Ru (P63/mmc), free-standing 2.35 nm thick (10-10) film, 20 atomic layers, both faces Ru-terminated and cut 0.78 Å above the next layer, 300 K, current along [0001] by r2SCAN meta-GGA (remark: not checked against measurements; magnetic here, unlike the bulk, perhaps spuriously; functionals differ widely on its moments) -> width-normalized ballistic conductance 33.1 G₀/nm, Sharvin conductance per unit cross section G_Sh/A 1.09 ×10¹⁵ S/m², ballistic conductance per unit area relative to bulk 0.652, conductivity normalised by its bulk value at the same constant τ 0.432, ballistic conductance fraction max(G↑, G↓)/(G↑ + G↓) 50 %
Mo (Im-3m), free-standing 0.67 nm thick (110) film, 3 atomic layers, with 7.1 Cl atoms/nm² adsorbed in an ordered layer on the top face, 300 K, current along [001] by PBEsol on rescaled r²SCAN geometries (remark: not checked against measurements; the adsorbed atoms are so close that they probably repel and overlap) -> width-normalized ballistic conductance 9.39 G₀/nm, Sharvin conductance per unit cross section G_Sh/A 1.10 ×10¹⁵ S/m², ballistic conductance per unit area relative to bulk 0.835, conductivity normalised by its bulk value at the same constant τ 0.512, fraction of the adsorbate-free film's ballistic conductance along the same lattice direction 0.707